NiCo2Ru (R3m) by DFT (r2SCAN) (remark: doubtful) -> volume 11.7 Å³ per atom
Zn2GaPN4 (I-4), (100) surface, 4.5 Å film by HSEsol -> ionization potential 6.16 eV
PtNbS2Se2 (Pm), two-dimensional (2D) nanosheet, 5 ML by rVV10 (remark: doubtful) -> vacuum work function 5.27 eV
Pd2PtY3Mg3 (P-62m) by PET-OMat-S (machine-learned potential) (remark: without LO-TO splitting) -> top zone-centre optical mode 279 1/cm
RuCr4, thin (100)-oriented layer, approx. thickness: 10 Å, orientation: {210} (parent cubic basis), substitution: Mn for outermost Cr by DFT (r2SCAN) (remark: doubtful) -> vacuum work function 4.10 eV
Sn2Al2Ba (I4/mmm), V(Ba)^{0} center, 25-atom supercell, referenced to the pure elements by DFT (LDA) (remark: doubtful: it includes the strain energy of another functional's geometry) -> energy of formation 3.11 eV
AlSc4YN6 (Pm), Al(Sc)^{0} center (site 2 of 4), 24-atom supercell, referenced to the pure elements by rev-vdW-DF2 (remark: doubtful: it includes the strain energy of another functional's geometry) -> energy of formation 2.07 eV
Ga4InAu3Ba2 (P-4m2), V(Au)^{0} center (5-fold site), 30 atoms/cell by DFT (r2SCAN) -> mean radial displacement of the defect's first coordination shell (positive outward) -0.116 Å, maximum atomic displacement in the host lattice 0.357 Å
Mo2W3Nb4 (P-3m1), (10-10)-oriented surface, 3.9-Å-thick slab by hybrid DFT (HSE06) -> vacuum work function 4.09 eV
Bi3Ag4SbO4S4 (I4mm) by r²SCAN+D3(BJ) -> ΔEf -0.76 eV atom⁻¹
CdNa2SiS4 (I-42m) by HSEsol -> direction-averaged hole mass mh (harmonic mean) 0.990 mₑ
ordered LaP0.2As0.8 (Immm) by HSE03+SOC -> calculated band gap 0.00 eV
ZnPtTi4, thin (101)-oriented layer, ≈9 Å thick, Ti → Nb substitution at the outermost Ti sites by hybrid DFT (HSE06) -> vacuum work function 3.57 eV
Nb2V2C3 (C2/m) by DFT-PBEsol -> θD from the mean sound velocity 684.6 K
AlCoIrTa (R3m) by DFT-PBEsol -> largest atomic spin magnetic moment 1.285 Bohr magnetons
HfIrGe (Pnma), (100) surface, 12.9 Å film by hybrid DFT (HSE06) -> vacuum work function 3.17 eV